First-principles data

According to HSE06@PBE, the ZrGeO4 (001) surface [I41/a] (film thickness 7.9 Å) has a calculated energy gap of 5.78 eV.
According to AM05, wurtzite BeTe [P63mc] has a calculated widest gap in the density of states around EF of 2.150 eV and a calculated highest occupied to lowest unoccupied eigenvalue gap of 2.150 eV. In experiments on BeTe (zinc blende, F-43m), the band gap is 2.8 eV (300 K, indirect, optical reflection).
At the r²SCAN+rVV10 level, the (110) surface of HfTaC2 [P4/mmm] (11.3 Å film) shows a density of states within about 0.2 eV of the Fermi energy of 0.294 states/eV per atom.
According to r²SCAN, a neutral Si interstitial (Si_i) in MnP-type PtSi (simulation box of 32 atoms) has a density of states within about 0.4 eV of the Fermi energy of 0.296 states/eV per atom.
According to PBE, a neutral missing Pt atom (VPt) in a sheet of PtSe2 (simulation box of 36 atoms) has a calculated widest gap in the density of states around EF of 0.458 eV and a calculated highest occupied to lowest unoccupied eigenvalue gap of 0.458 eV.
According to r²SCAN, the (010) surface of FeB-type LaSi [Pnma] (8.0 Å film) has a WF of 2.81 eV.
According to PBE, neutral Se on the Te site (SeTe) in a sheet of Bi2Se2Te (simulation box of 35 atoms) has an EA of 4.95 eV.
At the r²SCAN level, a (001) slab of clinocervantite (SbO2) (film thickness 9.1 Å) shows an average distance from each atom to its closest neighbor of 2.000 Å, a separation of the film's two opposite outermost atomic planes of 8.208 Å and a shortest interatomic distance d_min of 1.947 Å.
At the PBE+D3(BJ) level, ordered Hf0.75Zr0.25S2 [P-3m1] shows a V/N of 21.6 Å^3/atom.
According to PBE0@PBE, NbY3O7 [Cmcm] has a calculated energy gap of 5.50 eV.
According to WC, Ag substituting for Co in PtCoO2 [R-3m] (1 in 7) has a density of states within about 0.4 eV of the Fermi energy of 0.441 states/eV per atom, a DOS spin polarization near EF of -7.07 %, a total spin moment ms of the cell of 1.661 Bohr magnetons and a max. atomic spin moment ms of 0.434 Bohr magnetons.
At the r²SCAN+rVV10 level, a 2D sheet of Nb2PdS6 [C2/m] (1 ML) shows a cleavage energy of 0.37 J m⁻².